ZnCr2C in P63/mmc
functional: r2SCAN meta-GGA
bulk modulus: 150 GPa

Sr3BiMnFeTa2O12 in Cc, (001) surface
functional: r2SCAN meta-GGA
remark: may be polar
surface energy: 1.1 J/m²